atomic F adsorbed on hydroxylated α-Al2O3(0001), with 5.1 terminal OH and 5.1 bridging OH per nm² (0.73 adsorbates per nm²) was studied in r2SCAN+rVV10 (remark: the gap nearly closes, so it's sensitive to the cell and method; a bond of the surface opens), where its shortest bond from adsorbate F to surface Al equals 1.71 Å.
Ir(C2H4)F5 adsorbed on Al/Ir-terminated IrAl(110) was studied in rev-vdW-DF2 (remark: some starts fell apart, so it may be short-lived), where its shortest bond from adsorbate F to surface Al equals 1.79 Å, its longest Ir-C bond length within the adsorbate equals 2.13 Å, its C-C bond length within the adsorbate equals 1.41 Å and its longest Ir-F bond length within the adsorbate equals 2.28 Å.
Within rev-vdW-DF2, F atom adsorbed on bare NiAl(110) (1.08 adsorbates per nm²) is found to have a shortest bond from adsorbate F to surface Al of 1.70 Å.